DFT results

formula; space group; theory; remark; formation energy [eV per atom]
SrAu2As2; No. 129; GGA-PBEsol; -; -0.53
Cd4Mg2SeS5; P3m1; LDA; -; -0.95
Mn3AgN; No. 115; r²SCAN; doubtful: it includes the strain energy of another functional's geometry; -0.33
AgVS3; R3c; MACE-MPA-0 (machine-learned potential); -; -0.37
TiVC2; P4/mmm; GGA-PBE; -; -0.69
Al4Se3S; No. 156; LDA; -; -0.74
TiV2NbO8; No. 35; GGA-PBE; -; -2.62
Hf2Zr2SnO10; R-3m; r²SCAN; doubtful: it includes the strain energy of another functional's geometry; -3.28
SnAsF; P3m1; PET-MAD-S 1.6 (machine-learned potential); doubtful: it includes the strain energy of another functional's geometry; -0.71
La2Ag4MgIn; No. 123; PET-MAD-S 1.6 (machine-learned potential); -; -0.33
NiW2; No. 225; GGA-PBEsol; -; 0.81
PtBi2 (platinum dibismuthide); No. 164; r²SCAN; -; -0.22